Simulation summary

Pb2CN2S (C2/m) was studied in r2SCAN+rVV10, where its calculated min. direct gap equals 2.23 eV.